{"compound": "orthorhombic ZnGaGeN3", "space_group": "C222", "system": "temperature: 300", "method": "Boltzmann equation in r2SCAN", "lattice thermal conductivity (κxx + κyy + κzz)/3 at 300 K in r2SCAN [W m-1 K-1]": 75.7, "r2SCAN BTE phonon thermal conductivity κph in the direction of poorest heat conduction at 300 K [W m-1 K-1]": 72.68, "r2SCAN Boltzmann-transport lattice thermal conductivity anisotropy (highest/lowest direction) at 300 K": 1.09, "mean ratio of phonon line width to phonon frequency at 300 K (DFT-BTE, r2SCAN) [%]": 0.35, "r2SCAN BTE coherent share of κ_lat at 300 K [%]": 0.59}
{"compound": "zinc-blende germanium carbide", "space_group": "F-43m", "system": "temperature: 300", "method": "Boltzmann equation in r2SCAN", "lattice thermal conductivity (κxx + κyy + κzz)/3 at 300 K in r2SCAN [W m-1 K-1]": 286.8, "r2SCAN BTE phonon thermal conductivity κph in the direction of poorest heat conduction at 300 K [W m-1 K-1]": 286.77, "r2SCAN Boltzmann-transport lattice thermal conductivity anisotropy (highest/lowest direction) at 300 K": 1.00, "mean ratio of phonon line width to phonon frequency at 300 K (DFT-BTE, r2SCAN) [%]": 0.06, "r2SCAN BTE coherent share of κ_lat at 300 K [%]": 0.63}
{"compound": "K2CuVSe2S2", "space_group": "C2", "system": "temperature: 300", "method": "Boltzmann equation in r2SCAN", "lattice thermal conductivity (κxx + κyy + κzz)/3 at 300 K in r2SCAN [W m-1 K-1]": 0.57, "r2SCAN BTE phonon thermal conductivity κph in the direction of poorest heat conduction at 300 K [W m-1 K-1]": 0.35, "r2SCAN Boltzmann-transport lattice thermal conductivity anisotropy (highest/lowest direction) at 300 K": 2.64, "mean ratio of phonon line width to phonon frequency at 300 K (DFT-BTE, r2SCAN) [%]": 6.78, "r2SCAN BTE coherent share of κ_lat at 300 K [%]": 22.64}
{"compound": "orthorhombic cesium metatitanate", "space_group": "Cmce", "system": "temperature: 300", "method": "Boltzmann equation in r2SCAN", "lattice thermal conductivity (κxx + κyy + κzz)/3 at 300 K in r2SCAN [W m-1 K-1]": 0.98, "r2SCAN BTE phonon thermal conductivity κph in the direction of poorest heat conduction at 300 K [W m-1 K-1]": 0.61, "r2SCAN Boltzmann-transport lattice thermal conductivity anisotropy (highest/lowest direction) at 300 K": 2.68, "mean ratio of phonon line width to phonon frequency at 300 K (DFT-BTE, r2SCAN) [%]": 5.00, "r2SCAN BTE coherent share of κ_lat at 300 K [%]": 19.12}
{"compound": "CsSnBi", "space_group": "Pnma", "system": "temperature: 300", "method": "Boltzmann equation in r2SCAN", "lattice thermal conductivity (κxx + κyy + κzz)/3 at 300 K in r2SCAN [W m-1 K-1]": 0.14, "r2SCAN BTE phonon thermal conductivity κph in the direction of poorest heat conduction at 300 K [W m-1 K-1]": 0.12, "r2SCAN Boltzmann-transport lattice thermal conductivity anisotropy (highest/lowest direction) at 300 K": 1.34, "mean ratio of phonon line width to phonon frequency at 300 K (DFT-BTE, r2SCAN) [%]": 7.70, "r2SCAN BTE coherent share of κ_lat at 300 K [%]": 34.00}
{"compound": "hexagonal Mg2Pt3O8", "space_group": "P6_3mc", "system": "temperature: 300", "method": "Boltzmann equation in r2SCAN", "lattice thermal conductivity (κxx + κyy + κzz)/3 at 300 K in r2SCAN [W m-1 K-1]": 18.3, "r2SCAN BTE phonon thermal conductivity κph in the direction of poorest heat conduction at 300 K [W m-1 K-1]": 7.32, "r2SCAN Boltzmann-transport lattice thermal conductivity anisotropy (highest/lowest direction) at 300 K": 3.25, "mean ratio of phonon line width to phonon frequency at 300 K (DFT-BTE, r2SCAN) [%]": 0.92, "r2SCAN BTE coherent share of κ_lat at 300 K [%]": 1.76}
{"compound": "GaSiCN", "space_group": "P3m1", "system": "temperature: 300", "method": "Boltzmann equation in r2SCAN", "lattice thermal conductivity (κxx + κyy + κzz)/3 at 300 K in r2SCAN [W m-1 K-1]": 199.3, "r2SCAN BTE phonon thermal conductivity κph in the direction of poorest heat conduction at 300 K [W m-1 K-1]": 172.23, "r2SCAN Boltzmann-transport lattice thermal conductivity anisotropy (highest/lowest direction) at 300 K": 1.24, "mean ratio of phonon line width to phonon frequency at 300 K (DFT-BTE, r2SCAN) [%]": 0.26, "r2SCAN BTE coherent share of κ_lat at 300 K [%]": 0.02}
{"compound": "cubic B4As3P", "space_group": "P-43m", "system": "temperature: 300", "method": "Boltzmann equation in r2SCAN", "lattice thermal conductivity (κxx + κyy + κzz)/3 at 300 K in r2SCAN [W m-1 K-1]": 393.7, "r2SCAN BTE phonon thermal conductivity κph in the direction of poorest heat conduction at 300 K [W m-1 K-1]": 393.73, "r2SCAN Boltzmann-transport lattice thermal conductivity anisotropy (highest/lowest direction) at 300 K": 1.00, "mean ratio of phonon line width to phonon frequency at 300 K (DFT-BTE, r2SCAN) [%]": 0.10, "r2SCAN BTE coherent share of κ_lat at 300 K [%]": 0.14}
{"compound": "Mg2NiO3", "space_group": "P-3m1", "system": "temperature: 300", "method": "Boltzmann equation in r2SCAN", "remark": "without scattering by spins", "lattice thermal conductivity (κxx + κyy + κzz)/3 at 300 K in r2SCAN [W m-1 K-1]": 23.4, "r2SCAN BTE phonon thermal conductivity κph in the direction of poorest heat conduction at 300 K [W m-1 K-1]": 17.85, "r2SCAN Boltzmann-transport lattice thermal conductivity anisotropy (highest/lowest direction) at 300 K": 1.47}
{"compound": "HfW3O8", "space_group": "P3m1", "system": "temperature: 300", "method": "Boltzmann equation in r2SCAN", "lattice thermal conductivity (κxx + κyy + κzz)/3 at 300 K in r2SCAN [W m-1 K-1]": 15.0, "r2SCAN BTE phonon thermal conductivity κph in the direction of poorest heat conduction at 300 K [W m-1 K-1]": 11.72, "r2SCAN Boltzmann-transport lattice thermal conductivity anisotropy (highest/lowest direction) at 300 K": 1.42, "mean ratio of phonon line width to phonon frequency at 300 K (DFT-BTE, r2SCAN) [%]": 0.81, "r2SCAN BTE coherent share of κ_lat at 300 K [%]": 1.27}
{"compound": "monoclinic Ba4Ca2LaAgHf8O24", "space_group": "Pm", "system": "temperature: 300", "method": "Boltzmann equation in r2SCAN", "lattice thermal conductivity (κxx + κyy + κzz)/3 at 300 K in r2SCAN [W m-1 K-1]": 1.52, "r2SCAN BTE phonon thermal conductivity κph in the direction of poorest heat conduction at 300 K [W m-1 K-1]": 1.34, "r2SCAN Boltzmann-transport lattice thermal conductivity anisotropy (highest/lowest direction) at 300 K": 1.22, "average frequency-normalised phonon broadening at 300 K at the r2SCAN level [%]": 5.3, "r2SCAN BTE coherent share of κ_lat at 300 K [%]": 51.37}
{"compound": "rhombohedral Na6Ni3Si34", "space_group": "R-3m", "system": "temperature: 300", "method": "Boltzmann equation in r2SCAN", "remark": "without scattering by electrons; metallic, and in good metals electrons carry most of the heat; the lattice part leaves out scattering by electrons, so may be too high", "lattice thermal conductivity (κxx + κyy + κzz)/3 at 300 K in r2SCAN [W m-1 K-1]": 3.99, "r2SCAN BTE phonon thermal conductivity κph in the direction of poorest heat conduction at 300 K [W m-1 K-1]": 3.71, "r2SCAN Boltzmann-transport lattice thermal conductivity anisotropy (highest/lowest direction) at 300 K": 1.23}
{"compound": "ZrSnO4", "space_group": "Cmmm", "system": "temperature: 300", "method": "Boltzmann equation in r2SCAN", "lattice thermal conductivity (κxx + κyy + κzz)/3 at 300 K in r2SCAN [W m-1 K-1]": 29.4, "r2SCAN BTE phonon thermal conductivity κph in the direction of poorest heat conduction at 300 K [W m-1 K-1]": 23.68, "r2SCAN Boltzmann-transport lattice thermal conductivity anisotropy (highest/lowest direction) at 300 K": 1.66, "mean ratio of phonon line width to phonon frequency at 300 K (DFT-BTE, r2SCAN) [%]": 1.28, "r2SCAN BTE coherent share of κ_lat at 300 K [%]": 1.14}
{"compound": "rhombohedral NiPdO3", "space_group": "R-3", "system": "temperature: 300", "method": "Boltzmann equation in r2SCAN", "remark": "without scattering by spins", "lattice thermal conductivity (κxx + κyy + κzz)/3 at 300 K in r2SCAN [W m-1 K-1]": 25.7, "r2SCAN BTE phonon thermal conductivity κph in the direction of poorest heat conduction at 300 K [W m-1 K-1]": 21.36, "r2SCAN Boltzmann-transport lattice thermal conductivity anisotropy (highest/lowest direction) at 300 K": 1.31}
{"compound": "tetragonal ordered Mg0.5Zn0.5O", "space_group": "P-4m2", "system": "temperature: 300", "method": "Boltzmann equation in r2SCAN", "lattice thermal conductivity (κxx + κyy + κzz)/3 at 300 K in r2SCAN [W m-1 K-1]": 42.7, "r2SCAN BTE phonon thermal conductivity κph in the direction of poorest heat conduction at 300 K [W m-1 K-1]": 33.70, "r2SCAN Boltzmann-transport lattice thermal conductivity anisotropy (highest/lowest direction) at 300 K": 1.40, "mean ratio of phonon line width to phonon frequency at 300 K (DFT-BTE, r2SCAN) [%]": 0.84, "r2SCAN BTE coherent share of κ_lat at 300 K [%]": 0.31}
{"compound": "Y3O4Br", "space_group": "Cmcm", "system": "temperature: 300", "method": "Boltzmann equation in r2SCAN", "lattice thermal conductivity (κxx + κyy + κzz)/3 at 300 K in r2SCAN [W m-1 K-1]": 5.91, "r2SCAN BTE phonon thermal conductivity κph in the direction of poorest heat conduction at 300 K [W m-1 K-1]": 5.07, "r2SCAN Boltzmann-transport lattice thermal conductivity anisotropy (highest/lowest direction) at 300 K": 1.48, "average frequency-normalised phonon broadening at 300 K at the r2SCAN level [%]": 2.1, "r2SCAN BTE coherent share of κ_lat at 300 K [%]": 5.65}
{"compound": "rhombohedral ZnGaON", "space_group": "R3m", "system": "temperature: 300", "method": "Boltzmann equation in r2SCAN", "lattice thermal conductivity (κxx + κyy + κzz)/3 at 300 K in r2SCAN [W m-1 K-1]": 58.5, "r2SCAN BTE phonon thermal conductivity κph in the direction of poorest heat conduction at 300 K [W m-1 K-1]": 54.56, "r2SCAN Boltzmann-transport lattice thermal conductivity anisotropy (highest/lowest direction) at 300 K": 1.11, "mean ratio of phonon line width to phonon frequency at 300 K (DFT-BTE, r2SCAN) [%]": 0.80, "r2SCAN BTE coherent share of κ_lat at 300 K [%]": 0.00}
{"compound": "tetragonal YAg2Zn2(AsO4)3", "space_group": "I4_1/acd", "system": "temperature: 300", "method": "Boltzmann equation in r2SCAN", "lattice thermal conductivity (κxx + κyy + κzz)/3 at 300 K in r2SCAN [W m-1 K-1]": 1.75, "r2SCAN BTE phonon thermal conductivity κph in the direction of poorest heat conduction at 300 K [W m-1 K-1]": 1.56, "r2SCAN Boltzmann-transport lattice thermal conductivity anisotropy (highest/lowest direction) at 300 K": 1.36, "average frequency-normalised phonon broadening at 300 K at the r2SCAN level [%]": 3.6, "r2SCAN BTE coherent share of κ_lat at 300 K [%]": 37.97}
{"compound": "trigonal GaGeCN", "space_group": "P3m1", "system": "temperature: 300", "method": "Boltzmann equation in r2SCAN", "lattice thermal conductivity (κxx + κyy + κzz)/3 at 300 K in r2SCAN [W m-1 K-1]": 177.4, "r2SCAN BTE phonon thermal conductivity κph in the direction of poorest heat conduction at 300 K [W m-1 K-1]": 166.43, "r2SCAN Boltzmann-transport lattice thermal conductivity anisotropy (highest/lowest direction) at 300 K": 1.10, "mean ratio of phonon line width to phonon frequency at 300 K (DFT-BTE, r2SCAN) [%]": 0.18, "r2SCAN BTE coherent share of κ_lat at 300 K [%]": 0.01}
{"compound": "orthorhombic Be2PN3", "space_group": "Cmc2_1", "system": "temperature: 300", "method": "Boltzmann equation in r2SCAN", "lattice thermal conductivity (κxx + κyy + κzz)/3 at 300 K in r2SCAN [W m-1 K-1]": 115.0, "r2SCAN BTE phonon thermal conductivity κph in the direction of poorest heat conduction at 300 K [W m-1 K-1]": 96.56, "r2SCAN Boltzmann-transport lattice thermal conductivity anisotropy (highest/lowest direction) at 300 K": 1.42, "mean ratio of phonon line width to phonon frequency at 300 K (DFT-BTE, r2SCAN) [%]": 0.20, "r2SCAN BTE coherent share of κ_lat at 300 K [%]": 0.17}
{"compound": "monoclinic Zn2ZrMo4N8", "space_group": "P2/c", "system": "temperature: 300", "method": "Boltzmann equation in r2SCAN", "lattice thermal conductivity (κxx + κyy + κzz)/3 at 300 K in r2SCAN [W m-1 K-1]": 10.5, "r2SCAN BTE phonon thermal conductivity κph in the direction of poorest heat conduction at 300 K [W m-1 K-1]": 4.72, "r2SCAN Boltzmann-transport lattice thermal conductivity anisotropy (highest/lowest direction) at 300 K": 2.89, "mean ratio of phonon line width to phonon frequency at 300 K (DFT-BTE, r2SCAN) [%]": 0.90, "r2SCAN BTE coherent share of κ_lat at 300 K [%]": 5.32}
{"compound": "full-Heusler Ru2TiSn", "system": "temperature: 300", "method": "Boltzmann equation in r2SCAN", "lattice thermal conductivity (κxx + κyy + κzz)/3 at 300 K in r2SCAN [W m-1 K-1]": 19.8, "r2SCAN BTE phonon thermal conductivity κph in the direction of poorest heat conduction at 300 K [W m-1 K-1]": 19.81, "r2SCAN Boltzmann-transport lattice thermal conductivity anisotropy (highest/lowest direction) at 300 K": 1.00, "mean ratio of phonon line width to phonon frequency at 300 K (DFT-BTE, r2SCAN) [%]": 0.29, "r2SCAN BTE coherent share of κ_lat at 300 K [%]": 0.80}
{"compound": "orthorhombic CuBSeS", "space_group": "I2_12_12_1", "system": "temperature: 300", "method": "Boltzmann equation in r2SCAN", "lattice thermal conductivity (κxx + κyy + κzz)/3 at 300 K in r2SCAN [W m-1 K-1]": 6.9, "r2SCAN BTE phonon thermal conductivity κph in the direction of poorest heat conduction at 300 K [W m-1 K-1]": 6.32, "r2SCAN Boltzmann-transport lattice thermal conductivity anisotropy (highest/lowest direction) at 300 K": 1.24, "mean ratio of phonon line width to phonon frequency at 300 K (DFT-BTE, r2SCAN) [%]": 1.91, "r2SCAN BTE coherent share of κ_lat at 300 K [%]": 2.07}
{"compound": "rhombohedral BeWN2", "space_group": "R3m", "system": "temperature: 300", "method": "Boltzmann equation in r2SCAN", "lattice thermal conductivity (κxx + κyy + κzz)/3 at 300 K in r2SCAN [W m-1 K-1]": 47.9, "r2SCAN BTE phonon thermal conductivity κph in the direction of poorest heat conduction at 300 K [W m-1 K-1]": 37.41, "r2SCAN Boltzmann-transport lattice thermal conductivity anisotropy (highest/lowest direction) at 300 K": 1.42, "mean ratio of phonon line width to phonon frequency at 300 K (DFT-BTE, r2SCAN) [%]": 1.01, "r2SCAN BTE coherent share of κ_lat at 300 K [%]": 0.18}
{"compound": "cubic ordered Ga0.25Al0.75As", "space_group": "P-43m", "system": "temperature: 300", "method": "Boltzmann equation in r2SCAN", "lattice thermal conductivity (κxx + κyy + κzz)/3 at 300 K in r2SCAN [W m-1 K-1]": 48.6, "r2SCAN BTE phonon thermal conductivity κph in the direction of poorest heat conduction at 300 K [W m-1 K-1]": 48.58, "r2SCAN Boltzmann-transport lattice thermal conductivity anisotropy (highest/lowest direction) at 300 K": 1.00, "mean ratio of phonon line width to phonon frequency at 300 K (DFT-BTE, r2SCAN) [%]": 0.30, "r2SCAN BTE coherent share of κ_lat at 300 K [%]": 1.00}
{"compound": "tetragonal Fe2Ga3N5", "space_group": "I-4m2", "system": "temperature: 300", "method": "Boltzmann equation in r2SCAN", "remark": "without scattering by spins", "lattice thermal conductivity (κxx + κyy + κzz)/3 at 300 K in r2SCAN [W m-1 K-1]": 104.0, "r2SCAN BTE phonon thermal conductivity κph in the direction of poorest heat conduction at 300 K [W m-1 K-1]": 82.70, "r2SCAN Boltzmann-transport lattice thermal conductivity anisotropy (highest/lowest direction) at 300 K": 1.39}
{"compound": "tetragonal Li2BeGeS4", "space_group": "I-4", "system": "temperature: 300", "method": "Boltzmann equation in r2SCAN", "lattice thermal conductivity (κxx + κyy + κzz)/3 at 300 K in r2SCAN [W m-1 K-1]": 14.6, "r2SCAN BTE phonon thermal conductivity κph in the direction of poorest heat conduction at 300 K [W m-1 K-1]": 13.43, "r2SCAN Boltzmann-transport lattice thermal conductivity anisotropy (highest/lowest direction) at 300 K": 1.27, "mean ratio of phonon line width to phonon frequency at 300 K (DFT-BTE, r2SCAN) [%]": 0.85, "r2SCAN BTE coherent share of κ_lat at 300 K [%]": 0.74}
{"compound": "LiYFeH6", "space_group": "F-43m", "system": "temperature: 300", "method": "Boltzmann equation in r2SCAN", "lattice thermal conductivity (κxx + κyy + κzz)/3 at 300 K in r2SCAN [W m-1 K-1]": 4.15, "r2SCAN BTE phonon thermal conductivity κph in the direction of poorest heat conduction at 300 K [W m-1 K-1]": 4.15, "r2SCAN Boltzmann-transport lattice thermal conductivity anisotropy (highest/lowest direction) at 300 K": 1.00, "average frequency-normalised phonon broadening at 300 K at the r2SCAN level [%]": 4.7, "r2SCAN BTE coherent share of κ_lat at 300 K [%]": 5.00}
{"compound": "trigonal YAlTeO6", "space_group": "P312", "system": "temperature: 300", "method": "Boltzmann equation in r2SCAN", "lattice thermal conductivity (κxx + κyy + κzz)/3 at 300 K in r2SCAN [W m-1 K-1]": 12.6, "r2SCAN BTE phonon thermal conductivity κph in the direction of poorest heat conduction at 300 K [W m-1 K-1]": 10.82, "r2SCAN Boltzmann-transport lattice thermal conductivity anisotropy (highest/lowest direction) at 300 K": 1.24, "mean ratio of phonon line width to phonon frequency at 300 K (DFT-BTE, r2SCAN) [%]": 0.91, "r2SCAN BTE coherent share of κ_lat at 300 K [%]": 1.36}
{"compound": "NaTmF4", "space_group": "P3", "system": "temperature: 300", "method": "Boltzmann equation in r2SCAN", "lattice thermal conductivity (κxx + κyy + κzz)/3 at 300 K in r2SCAN [W m-1 K-1]": 2.4, "r2SCAN BTE phonon thermal conductivity κph in the direction of poorest heat conduction at 300 K [W m-1 K-1]": 2.24, "r2SCAN Boltzmann-transport lattice thermal conductivity anisotropy (highest/lowest direction) at 300 K": 1.21, "average frequency-normalised phonon broadening at 300 K at the r2SCAN level [%]": 3.7, "r2SCAN BTE coherent share of κ_lat at 300 K [%]": 20.00}
{"compound": "monoclinic lithium triborate", "space_group": "P2_1", "system": "temperature: 300", "method": "Boltzmann equation in r2SCAN", "lattice thermal conductivity (κxx + κyy + κzz)/3 at 300 K in r2SCAN [W m-1 K-1]": 5.1, "r2SCAN BTE phonon thermal conductivity κph in the direction of poorest heat conduction at 300 K [W m-1 K-1]": 3.42, "r2SCAN Boltzmann-transport lattice thermal conductivity anisotropy (highest/lowest direction) at 300 K": 1.96, "mean ratio of phonon line width to phonon frequency at 300 K (DFT-BTE, r2SCAN) [%]": 5.80, "r2SCAN BTE coherent share of κ_lat at 300 K [%]": 21.00, "experiment": "LiB3O5 (Pna21): thermal conductivity = 3.5 W/(m K) (single crystal)"}
{"compound": "monoclinic Cs2LiAsO3", "space_group": "P2_1/m", "system": "temperature: 300", "method": "Boltzmann equation in r2SCAN", "lattice thermal conductivity (κxx + κyy + κzz)/3 at 300 K in r2SCAN [W m-1 K-1]": 0.99, "r2SCAN BTE phonon thermal conductivity κph in the direction of poorest heat conduction at 300 K [W m-1 K-1]": 0.71, "r2SCAN Boltzmann-transport lattice thermal conductivity anisotropy (highest/lowest direction) at 300 K": 2.12, "mean ratio of phonon line width to phonon frequency at 300 K (DFT-BTE, r2SCAN) [%]": 5.30, "r2SCAN BTE coherent share of κ_lat at 300 K [%]": 16.00}